1. MgHgS2 (I-42d): r2SCAN rms displacement of Mg along c at 298 K 0.119 angstrom, root mean square atomic displacement (Mg, ⊥ c, 298 K) 0.122 angstrom, rms displacement of Hg along c at 298 K 0.163 angstrom, root mean square atomic displacement (Hg, ⊥ c, 298 K) 0.163 angstrom, rms displacement of S along c at 298 K 0.118 angstrom, root mean square atomic displacement (S, ⊥ c, 298 K) 0.118 angstrom
2. YH2Br (P-3m1): r²SCAN+rVV10 rms displacement of Y along c at 298 K 0.093 angstrom, root mean square atomic displacement (Y, ⊥ c, 298 K) 0.075 angstrom, rms displacement of H along c at 298 K 0.166 angstrom, root mean square atomic displacement (H, ⊥ c, 298 K) 0.143 angstrom, rms displacement of Br along c at 298 K 0.096 angstrom, root mean square atomic displacement (Br, ⊥ c, 298 K) 0.100 angstrom
3. Ca5Te4S (Immm): r²SCAN+rVV10 square root of the a-axis mean-square displacement of Ca at 298 K 0.107 angstrom, rms displacement of Ca along the b axis at 298 K 0.128 angstrom, rms displacement of Ca along c at 298 K 0.106 angstrom, square root of the a-axis mean-square displacement of Te at 298 K 0.098 angstrom, rms displacement of Te along the b axis at 298 K 0.095 angstrom, rms displacement of Te along c at 298 K 0.096 angstrom
4. chromium arsenate (Pnma): r²SCAN+U square root of the a-axis mean-square displacement of O at 298 K 0.081 angstrom, rms displacement of O along the b axis at 298 K 0.073 angstrom, rms displacement of O along c at 298 K 0.080 angstrom